Computed values

A surface Ni atom (bonded to H and 5 Si, and to Si of the adsorbate; 0.2 Å above the adsorbate-free surface's top heavy atom) beside reacted SiH3Cl (split into SiH3 (on Ni and Si) and Cl (on Si)) on pristine (010) facet of Pnma NiSi (smallest lattice constant b) (0.89 nm⁻² coverage) was studied in r²SCAN+rVV10 (remark: the thin slab distorts; the surface is metastable, as it has a lower form; other products may be lower), where its r(Ni-H) equals 1.60 Å, its distance from Ni to its nearest bonded Si neighbour equals 2.32 Å, its maximum bond distance r_max(Ni–Si) equals 2.64 Å and its Ni(surface)-Si(adsorbate) bond distance equals 2.32 Å.

A surface Ni atom (bonded to H, 6 Al and 4 Ni; 0.1 Å below the adsorbate-free surface's top heavy atom) beside reacted GeH4 (split into GeH3 (on Ni) and H (on Ni)) on bare NiAl(110) surface (1.08 nm⁻² coverage) was studied in r²SCAN+rVV10 (remark: other products may be lower), where its r(Ni-H) equals 1.67 Å, its distance from Ni to its nearest bonded Al neighbour equals 2.40 Å, its maximum bond distance r_max(Ni–Al) equals 2.51 Å, its smallest bonded Ni–Ni distance equals 2.79 Å and its d_max(Ni–Ni) equals 2.85 Å.